Computed values

compound, symmetry, case, method, ξ0 (clean limit) [nm], "r2SCAN pairing gap variation over the Fermi surface, with spin-orbit correction if any [%]", "λ⟨ω²⟩ (r2SCAN, with any SOC correction) [meV²]"
Zr8Re, "R-3, rhombohedral", spin-orbit: if heavy, "Eliashberg theory (on r²SCAN's linear response, with PBEsol's spin-orbit correction)", 12, 21, 206
ordered Ta2.5Nb0.5Sn, "P-4m2, tetragonal", spin-orbit: if heavy, "Eliashberg theory (on r²SCAN's linear response, with PBEsol's spin-orbit correction)", 8, 26, 257
TiTa3, "R3m, rhombohedral", spin-orbit: if heavy, "Eliashberg theory (on r²SCAN's linear response, with PBEsol's spin-orbit correction)", 13, 19, 268